Calculated properties

HfPdCuSi2(1 0 0) in I-4m2, No. 119, thickness t = 5.6 Å
functional: r2SCAN+D3(BJ)-ATM+SOC
N(E) within ~0.2 eV of E_F: 0.688 states/eV per atom

BaBi5(1 0 0) in Immm, No. 71, thickness t = 10.1 Å
functional: PBEsol
work function: 3.6 eV

Na2Li2Ta3NbTe8 in Cm
functional: r2SCAN
hole effective mass m_h* harmonically averaged over directions: 0.832 m₀
ΔH_mix relative to NaLiNb2Te4 (P-3m1) and NaLiTa2Te4 (P-3m1): -0.659 meV atom⁻¹

A15 Cr3Si, palladium-on-silicon substitution (Pd_Si), 1-in-8 replacement
functional: rVV10
N(E) within ~0.4 eV of E_F: 0.728 states/eV per atom